triclinic Li7Al intermetallic in P-1 by HISS => elastic Debye temperature 425.6 K